Simulation summary

Compound & Space group & Theory & Result \\
\hline
Y2Mg2Co & C2/c & r2SCAN meta-GGA & V/N 24 A^3/atom \\
VMo & Cmmm & r2SCAN meta-GGA & reflection dip wavelength λ_dip 420 nm; reflectance at the dip 53 % \\